Simulation summary

Task: estimate the r2SCAN+rVV10 shifted to the HSE06 gap result for tetragonal AgInGeTe₄ (I-4).
Answer: refractive index at long wavelengths 3.27, electronic permittivity 10.7, refractive index at 589 nm 4.18, birefringence at long wavelengths 0.025, birefringence at 589 nm 0.402 and onset of direct absorption at 1 per μm 1.50 eV